DFT results

aqueous cleavage of the Si-Si bond of SiH-Si under the dimer of a nine-atom cage cut from Si(100) and capped with H (a cluster model of silicon) by HF, explicit solvation by 3 extra waters, 1 molar etchant, direct channel, not via an adduct / PBE0-D3(BJ)/SMD//B3LYP-D4 (remark: this method missed its lab check; the change with temperature is unreliable; rough, as its top isn't a saddle) / log10(k_Eyring/s⁻¹) per bond at 80 °C with 1 mol/L etchant: -6.6
the aqueous cleavage of the Si-C bond of Si(OH)3-CH2SiH3 (a cluster model of SiC or SiCO) by F⁻, 1 further explicit water, etchant at 1 mol/L, associative path / r²SCAN-D4/SMD//B3LYP-D4 (remark: this method missed its lab check; the change with temperature is unreliable; B3LYP-D4 and ωB97M-V disagree, so the saddle may be misplaced; with so few waters the separated reactants lie too high, so the etchant seems too reactive) / log10(k_Eyring/s⁻¹) per bond at 80 °C with 1 mol/L etchant: -2.3
the aqueous cleavage of the Si-Si bond of SiH3-SiH3 (a cluster model of silicon) by HF with H3O⁺, 3 further explicit waters, etchant at 1 mol/L, its parts already together, direct path with no adduct / DLPNO-CCSD(T)/CBS//B3LYP-D4 plus ωB97M-V/SMD solvation (remark: this method missed its lab check; the change with temperature is unreliable) / log10 k (Eyring, per bond, k in s⁻¹, 80 °C, 1 M preassociated etchant): -9.9
splitting of Si(OH)3–CH3 (a cluster mimicking low-k organosilica) at the Si–C bond by HF under aqueous conditions, associative attack at 1 molar etchant, with 3 more water molecules included explicitly / ωB97M-V/C-PCM//B3LYP-D4 (remark: this method missed its lab check; the change with temperature is unreliable) / log10(k_Eyring/s⁻¹) per bond at 80 °C with 1 mol/L etchant: -13.1